Calculated properties

Task: estimate the r²SCAN result for Ag2CuSn2 [C2/m].
Answer: volume 20.0 Å³/atom

Q: What does HSE give for Cu2LaNaP2 [P-3m1]?
A: The density of states within about 0.2 eV of the Fermi level is 0.058 states/eV per atom.